First-principles data

Compound; Space group; Theory; Result
Co2Ga8Mn(100); #65; DFT-r2SCAN; surface energy 1.03 J/m2
Al host with I solute at T = 550 K; -; DFT-r2SCAN; "free energy of segregation to grain boundaries -1.79 eV; segregation energy at the deepest site -2.25 eV; volume added per dissolved atom 18.7 Å³"
cubic Sr3SnO(100) on top of hexagonal Ru7B3(10-10), lattice match 2; -; r2SCAN+rVV10; "work of separation 2.34 J/m²; shortest distance across 2.40 Å; contact potential -1.46 eV"
α-Ti3SiC2(10-12) on top of cubic ErNiSb(110); -; r2SCAN+rVV10; "shortest distance across 1.88 Å; interface dipole 0.949 eV"
orthorhombic SrH2(001) grown on orthorhombic CaH2(100), lattice match 2; -; r2SCAN+rVV10 with HSE06 band edges; "valence offset (film less substrate) -0.475 eV; conduction offset (film less substrate) -0.394 eV"
cubic MnO3Sr; -; DFT-r2SCAN; formation energy -2.59 eV/atom
trigonal MgCl2(0001) grown on orthorhombic PdF4(110), lattice match 2; -; r2SCAN+rVV10 with HSE06 band edges; "valence offset (film less substrate) 0.932 eV; conduction offset (film less substrate) 4.98 eV"
trigonal PtSe2(0001) on top of cubic La(111); -; r2SCAN+rVV10; "work of separation 2.28 J/m²; shortest distance across 3.01 Å; contact potential 1.56 eV"